Calculated properties

cubic SiS2 in Pa-3, no. 205 by r2SCAN+D3(BJ) (remark: doubtful: it includes the strain energy of another functional's geometry) => energy difference ΔE with respect to the Ibam phase 504.6 meV per atom
trigonal SiSe2 in P-3m1, no. 164 by PBEsol+D3(BJ) (remark: doubtful: it includes the strain energy of another functional's geometry) => energy difference ΔE with respect to the Ibam phase -87.61 meV per atom